Computed values

ligand redistribution Co(CH2CHCH2)(CO)3(g) + BH3(g) → CoH(CO)3(g) + BH2CH2CHCH2(g); r2SCAN-D4//ωB97X-D3(BJ) (remark: not checked against measurements); heat of reaction ΔH at 298 K 70.6 kJ/mol